{"compound": "Ti5Au2Al", "space_group": "I4/mmm, no. 139", "system": "(100) facet, 10.0 Å film", "method": "optB88-vdW", "remark": "doubtful: it includes the strain energy of another functional's geometry", "surface energy σ [J/m^2]": 1.88}
{"compound": "SrRuSi3", "space_group": "I4mm, no. 107", "system": "(100) facet, 6.3 Å film", "method": "HSEsol", "remark": "doubtful: it includes the strain energy of another functional's geometry", "surface energy σ [J/m^2]": 1.19}
{"compound": "CrRh3", "space_group": "P63/mmc, no. 194", "system": "(0001) facet, 6.3 Å film", "method": "mBEEF", "remark": "doubtful: it includes the strain energy of another functional's geometry", "surface energy σ [J/m^2]": 2.04}
{"compound": "Mo4Rh5Zn", "space_group": "P4/mmm, no. 123", "system": "(110) facet, 5.8 Å film", "method": "PET-MAD-S 1.6 (machine-learned potential)", "surface energy σ [J/m^2]": 2.93}